amorphous InGaZnO₄, Ga atom (neighbours O at 1.79, 1.86 and 1.93 Å; H at 1.63 Å; nearest metal Ga at 3.28 Å; 1.63 Å from the defect) at an O vacancy holding one H (charge 0; as H on metal; the missing O was bonded to 2 Ga and 1 Zn; nearest metals Zn at 1.8 Å, Ga at 1.9 Å, Ga at 1.9 Å, Zn at 3.2 Å and In at 3.3 Å) | LAK on r2SCAN geometries (remark: a learned potential made the glass; it may ionize in a larger cell; this form is never the stable one in HSE06) | atomic s spin population ρs in the PAW sphere: 0.004 electrons | on-site p spin magnetisation within the PAW radius: 0.008 electrons | d contribution to the atomic spin moment inside the PAW sphere: 0.004 electrons